Within optB88-vdW//rev-vdW-DF2, Co(CH2CHCH2)(CO)3 adsorbed on Si-terminated CoSi2(111) precovered with 5.4 CH3 per nm² (1.49 nm² cell) (remark: the same calculation in rev-vdW-DF2 missed its lab check on clean surfaces; the surface itself rearranges; it binds differently on the clean surface) is found to have an E_ads − E_ads(clean surface), positive if weaker of -1.15 eV.